A Gd dopant on an In site (GdIn) in zinc indium gallium oxide ZnInGaO4 in R3m, rhombohedral (ordered supercell, charge state 0, 1E+20 defects/cc, isotropic average) was studied in HSE06 (partly with r2SCAN force constants) + T-matrix and Boltzmann transport (remark: the same calculation in r2SCAN missed its lab check; the real, disordered material conducts heat much less well), where its lattice thermal conductivity at 300 K (free paths limited by boundaries to 20 nm) equals 5.49 W/(m K), its lattice thermal conductivity at 300 K (free paths limited by boundaries to 100 nm) equals 9.57 W/(m K) and its lattice thermal conductivity at 300 K (free paths limited by boundaries to 1000 nm) equals 15.8 W/(m K).
Within LAK on r2SCAN geometries, an O atom (bonded to 1 In and 2 Ga at 1.88 to 2.08 Å) in In-Ga-Zn oxide (amorphous, 2:3:1 metal atomic ratio) (pristine, quenched model 4) (remark: such values missed their lab check; a learned potential made the glass) is found to have a quadrupole coupling C_Q of ¹⁷O of 4.68 MHz.
the reaction SiH3I* → SiH2I* + H* on Si-terminated HfSi(210) (axes b < c < a) was studied in RPBE//rev-vdW-DF2 (remark: the barrier may be far too high, as the path may not begin at the reactant's lowest pose; it probably has a faster way to split), where its activation barrier from the adsorbed reactant equals 0.42 eV and its energy of the transition state relative to the gas-phase reactant equals -0.55 eV.
the reaction Rh(C2H4)2(acac)(g) + 13/2 H2(g) → Rh(s) + 2 CO(g) + 7 CH4(g) (acac: acetylacetonate) was studied in ωB97M(2) with measured sublimation enthalpies (remark: the same calculation in ωB97M-V missed its lab check), where its reaction enthalpy at 298 K equals -5.19 eV.
Within LDA, a perovskite superlattice with SrTiO3 and BaZrO3 layered parallel to the (111) plane (2/2 stacking of cation planes, stress-free, space group P1, pseudocubic axes a ≤ b ≤ c, single domain, 0 K, fixed strain) (remark: the same calculation in r2SCAN+rVV10 missed its lab check; functionals disagree on how polar it is; the cell is polar, so this may be a frozen ferroelectric's response; omits the quantum motion that keeps real SrTiO3 non-polar) is found to have a mean static permittivity of 170, a static permittivity normal to the layers of 96.8, a static permittivity along a of 188, a static permittivity along b of 188 and a static permittivity along c of 134.
Within TASK, a vacant oxygen site near the boundary between amorphous SiO2 and the (010) face of β-phase Ga2O3 (distance to interface 1 = 0.4 Å, in a-SiO2, nearest neighbors 2 × Ga, 1 × Si) (remark: one site in one model; not converged with the cell's size; the same calculation in HSE06 missed its lab check) is found to have a transition level above valence band of β-Ga2O3 (+2/0) of 2.41 eV.
Within optB86b-vdW on r2SCAN geometries, K diffusing by the vacancy mechanism in NiAl intermetallic in Pm-3m, cubic (on the Ni sublattice, in a pair with one Ni vacancy) (remark: not checked against measurements; an upper bound; activation energies built on it missed their lab check) is found to have a migration barrier (in all three dimensions) of 2.56 eV and a top of the highest hop in which the guest moves (above the lowest guest-vacancy pair) of 0.24 eV.
The etch step (*Ge)2GeBr2 + HBr(g) → (*Ge)GeBr3 + *GeH (HBr breaking the Ge-Ge back bond; once the site has reacted with 1 HBr) on Ge(100)(2×1) with two Br atoms per dimer (one on each Ge) (computational cell spanning 1.28 nm² in the surface plane) was studied in r2SCAN+rVV10 (remark: not checked against measurements; includes the strain of a crowded layer), where its adsorption energy before reaction (negative if bound) equals -0.24 eV and its reaction energy (from the separated reactants to the product) equals -0.15 eV.
Within LDA, rock salt AlN with Mg on 8.33% of the cation sites and V on 4.17% of the cation sites (stress-free, one quasi-random Al42Mg4V2N48 cell) (remark: the same calculation in r2SCAN+rVV10 missed its lab check) is found to have an energy relative to the wurtzite phase of 156.0 meV per formula unit.
Within DD-PBE0 on HSE06 geometries, the W-S pair (WHf–SO) in monoclinic HfO2 in P21/c, monoclinic (charge -1, spin 3/2, on the O site with 3 Hf at a mean 2.08 Å, about C1 symmetry, nucleus: W with 5 O at 2.02 to 2.20 Å and 1 S at 2.29 Å, part of the defect and with the most spin) (remark: transition-metal guests' couplings missed their lab check; the orbital term is left out, and may be large; the isotropic part lacks core polarization) is found to have an axial ¹⁸³W hyperfine coupling b (A∥ = a + 2b) of 1.59 MHz.
Within r2SCAN molecular dynamics, the recoil ejection of SiH3 from the surface of Si(110), with one H on each top Si atom, then modified (added H: 6.4 per nm²) (kick along the outward normal to the group SiH3 as a whole, which has 1 Si-Si bond to the surface and whose Si lies 1.36 Å below the highest atom, 1.25 nm² cell at 0 K, one trajectory after a recoil of 5.11 eV) is found to have a magnetic moment within the SiH3's atomic spheres (at 9.19 fs) of 0.00 μB, a magnetic moment within the SiH3's atomic spheres (at 19.71 fs) of 0.00 μB, a magnetic moment within the SiH3's atomic spheres (at 31.65 fs) of 0.00 μB, a magnetic moment within the SiH3's atomic spheres (at 44.49 fs) of 0.00 μB, a magnetic moment within the SiH3's atomic spheres (at 62.03 fs) of 0.24 μB and a magnetic moment within the SiH3's atomic spheres (at 84.03 fs) of 0.27 μB.
the reaction SiH2Cl2* → SiHCl2* + H* on Ni-terminated δ-Ni2Si(100) (axes b < a < c) precovered with 22.9 Ni per nm² (1.05 nm² cell) was studied in optB88-vdW//rev-vdW-DF2 (remark: the same calculation in rev-vdW-DF2 missed its lab check on clean surfaces' barriers; the saddle is mainly another motion than the bond's breaking), where its reverse activation barrier from the separately adsorbed products equals 1.82 eV and its energy of the transition state relative to the gas-phase reactant equals -0.96 eV.
Within LDA, Sr-doped polar orthorhombic HfO2 (Pca2₁) with Sr on 6.25% of cation sites and charge-compensating vacancies on 3.12% of O sites ((111) film, -2% biaxial strain, Hf30Sr2O62 SQS cell, homogeneous polarization switching via Pbcm with O crossing the cation planes) (remark: not checked against measurements) is found to have a switching barrier of 128.7 meV per formula unit, an energy of the reversed state relative to the start, with the dopants left in place of -0.9 meV per formula unit and a spontaneous polarization (half the charge switched along c) of 63.0 μC/cm².
Within LAK ΔSCF on r2SCAN geometries, an O atom (of a hydroxyl; neighbours Ga at 1.86 Å (which has 4 O), In at 2.11 Å (6 O); H at 1.001 Å; 1.0 Å from the defect) at interstitial H (charge -1; as a hydroxyl; nearest metals Ga at 2.2 Å, Ga at 2.3 Å, In at 2.7 Å, Ga at 3.3 Å and Ga at 3.6 Å) in amorphous In-Ga oxide (In:Ga = 1:5) (remark: a learned potential made the glass; the structure isn't a minimum in HSE06; it may ionize in a larger cell; metals trap two of the electrons, and in HSE06 such forms are almost never as stable as charge +1; without the cell's charged background, about 0.2 eV higher per unit of positive charge) is found to have a core-level O 1s binding-energy shift (relative to its element's mean in the defect-free film) of 0.49 eV.
An O atom (bonded to 1 Ga and 3 Zn at 1.94 to 2.06 Å) in gallium zinc oxide (amorphous, 1 Ga per 2 Zn) (pristine, quenched model 3) was studied in r2SCAN with semicore states (remark: such values missed their lab check; a learned potential made the glass), where its quadrupole coupling C_Q of ¹⁷O equals -2.64 MHz.
An O atom (in C2H3O2; bonded to C, and to Sn of the surface) of the adsorbed product of the step OH* + AcOH → OAc* + H2O on hydroxylated rutile SnO2(110) with 4.7 terminal and 4.7 bridging OH per nm² (areal coverage of 0.78 per square nanometer) was studied in r2SCAN ΔSCF on r2SCAN+rVV10 geometries (remark: its lab check passed, but had no case like this; the product may have lower forms), where its core-level O 1s binding energy (from the vacuum level of the adsorbate-free surface, calibrated to one measured line) equals 537.18 eV, its core-level O 1s binding-energy shift (relative to the substrate's own line) equals 1.18 eV, its initial-state part of the O 1s shift (relative to the substrate's own line) equals 0.15 eV and its final-state (screening) part of the O 1s shift (relative to the substrate's own line) equals 1.03 eV.